Calculated properties

Crystal, Symmetry, Functional, Result, observed
CaSn, Cmcm, DFT-r2SCAN, mass per unit volume 4.35 g/cc; decomposition energy (negative if stable) -44 meV per atom; atomization energy per atom 3.42 eV per atom; density of states at the Fermi level 0.41 per eV per atom, -
MgIn3Te4, Pm-3m, r2SCAN+rVV10, mass per unit volume 6.32 g/cc; decomposition energy (negative if stable) 66 meV per atom; atomization energy per atom 2.99 eV per atom; density of states at the Fermi level 0.31 per eV per atom, -
SrLaO(OH)Se, R-3m, optB86b-vdW, mass per unit volume 4.99 g/cc; decomposition energy (negative if stable) 41 meV per atom, -
Sr3IrO6, R-3c, DFT-r2SCAN, mass per unit volume 5.97 g/cc; decomposition energy (negative if stable) 14 meV per atom; atomization energy per atom 5.25 eV per atom, -
Pd3Zn23, Pm, DFT-r2SCAN, mass per unit volume 8.32 g/cc; decomposition energy (negative if stable) 16 meV per atom; atomization energy per atom 1.95 eV per atom; density of states at the Fermi level 0.22 per eV per atom, -
hexagonal diamond silicon, -, DFT-r2SCAN, mass per unit volume 2.32 g/cc; decomposition energy (negative if stable) 13 meV per atom; atomization energy per atom 4.66 eV per atom, "Si (Fd-3m): density = 2.33 g/cm³ (bulk), cohesive energy = 446 kJ/mol (enthalpy of atomisation at 298 K)"
La2CoAlO6, R-3, DFT-r2SCAN, mass per unit volume 7.00 g/cc; decomposition energy (negative if stable) 1 meV per atom; atomization energy per atom 6.41 eV per atom, -
CaPd3O4, Pm-3n, DFT-r2SCAN, mass per unit volume 7.35 g/cc; decomposition energy (negative if stable) -103 meV per atom; atomization energy per atom 4.56 eV per atom; density of states at the Fermi level 0.13 per eV per atom, -